First-principles data

Crystal & Space group & System & Theory & C$_{Q}$(⁶⁹Ga) [MHz] & Atomic spin population (Voronoi partitioning) [electrons] \\
\hline
wurtzite gallium(III) nitride & P6$_{3}$mc & arsenic atom occupying a nitrogen lattice site neighboring a beryllium atom occupying a gallium lattice site (AsN–BeGa), charge 0, spin 1/2, about Cs symmetry, nucleus: Ga with 3 N at 1.92 to 1.94 Å and 1 As at 2.30 Å, 2.3 Å from the atom with the most spin, mean of 2 alike & DD-PBE0 on HSE06 geometries & 9.99 & 0.018 \\